formula  symmetry  method  mean bond length between the Al site and its 5 nearest neighbours [Å]
ordered Al₂S₂Se₀.₅Te₀.₅  C2/m, No. 12  DFT (PBEsol)  2.667
Al₄Fe₃  C2/m, No. 12  r2SCAN meta-GGA  2.572
Al₄Pt₂Ir  C2/m, No. 12  r2SCAN meta-GGA  2.577